1. Bi₂O₂S [Pnnm, no. 58], at 1.5 GPa: GGA-PBEsol average volume per atom 17.1 Å3/atom
2. Ti₆MoCo₅ [Immm, no. 71]: GGA-PBEsol heat of formation -0.39 eV per atom
3. Hf₂ZrGeSe₈ [Cmmm, no. 65]: SevenNet-l3i5 (machine-learned potential) heat of formation -0.90 eV per atom
4. InGaSbAs [Pm, no. 6]: GGA-PBEsol average volume per atom 28.4 Å3/atom
5. Co₃Ni₃GeSi₅ [Pmm2, no. 25], -1% biaxial strain in the (001) plane: GGA-PBEsol electronic DOS in a window of about ±0.4 eV centered on the Fermi energy 0.413 states/eV per atom, spin polarization around the Fermi energy -18.62 %, maximum spin magnetic moment on a single atom 0.464 μB, strain energy per atom 2.702 meV/atom, average in-plane stress (tensile positive) -3.820 GPa
6. Dy₂CuGa [P4/mmm, no. 123], -2.25% uniaxial strain along [001], other dimensions held: HISS (remark: not the ground state) net magnetic moment μ 2.59 μB per atom
7. Zr₄RhFe [I422, no. 97]: GGA-PBEsol electronic DOS in a window of about ±0.2 eV centered on the Fermi energy 1.108 states/eV per atom
8. NbMo₃CN₃ [P3m1, no. 156], +1.6% biaxial strain in the (0001) plane: SevenNet-0 (machine-learned potential) average volume per atom 10.9 Å3/atom